At the RPA@PBEsol//r2SCAN+rVV10 level, MoO2Cl2 adsorption on chlorinated monoclinic HfO2(-111) bearing 2.3 μ1-Cl and 6.9 μ2-Cl per nm² (adsorbed as the whole molecule, 0.76 per square nanometre) (remark: not checked against measurements) shows an adsorption energy (negative if bound) of -0.40 eV.
According to HSE06-D3//r2SCAN+rVV10, MeCHO adsorbed on Si(100)-(2×1), with one H on each dimer atom (adsorbed as the whole molecule, 0.85 per square nanometre) (remark: not checked against measurements; at best metastable, as a reacted form is lower in r2SCAN+rVV10) has an adsorption energy (negative if bound) of -0.31 eV.
At the rev-vdW-DF2//r2SCAN+rVV10 level, SiCl4/β-Si3N4(0001) (clean surface) (adsorbed as the whole molecule, 0.67 per square nanometre) (remark: not checked against measurements; the surface is metastable, as it has a lower form; at best metastable, as a reacted form is lower in r2SCAN+rVV10) shows an adsorption energy (negative if bound) of -2.62 eV.
According to rev-vdW-DF2, cyclic CH2CH2CH2CHCH adsorbed on the Mo(111) surface (remark: this method missed its lab check) has an adsorption energy E_ads (negative = bound) of -1.70 eV and a formation energy w.r.t. CH4(g) + H2(g) of 3.11 eV.